Sn4Ba5O13 in P4/mmm by HSE => calculated band gap 2.66 eV
Na4W5S20 in P1 by r²SCAN+rVV10 => calculated band gap 1.36 eV
Gd16Si7O40As in P1 by r²SCAN => calculated band gap 1.43 eV
WHoO4Cl in P4/nmm by r²SCAN => bulk modulus 52 GPa
Ti4HfScZn12O7N11 in Pc by r²SCAN => bulk modulus 148 GPa
Fe8CuBa7As16O44 in Pm by r²SCAN+U => volume 16.1 Å³ per atom
Ru3Sc2Si in P63/mmc by r²SCAN => calculated band gap 0.00 eV
Ga2Cu2GeSiS8(10-1) in C2 by the study of adsorption in HSE06 (starting from r²SCAN's structures) => adsorption energy of CO by HSE06 -0.58 eV
PbO2 (lead(IV) oxide) in Pa-3 by r²SCAN => energy of formation -0.60 eV per atom [expt.: PbO2 (tetragonal, P42/mnm): formation enthalpy -276.6 kJ/mol (293 K)]
GaInNa2Ge4N8 in P1 by r²SCAN+rVV10 => volume 12.3 Å³ per atom
ZrYGe2 in Pbcm by r²SCAN+rVV10 => volume 20.5 Å³ per atom
AlZnAsSe in R3m by HSE => calculated band gap 2.48 eV
Au11AgCu10Ni2 in P4/mmm by r²SCAN => energy of formation -0.02 eV per atom
CoMg5Cu3O9 in P-1 by HSE => largest atomic moment 2.60 μB, magnetisation 0.00 T, lead of parallel spins over the best other order -25 meV per magnetic atom
VCs3S4 in Pnma, P incorporated on the S sublattice by the study of a defect (r²SCAN, against HSE06's band edges, with one trapped carrier's self-interaction removed) => defect's formation energy in mid-gap, under the growth that favours it 1.07 eV
AlZnPbF7 in C2/c by r²SCAN => energy of formation -3.09 eV per atom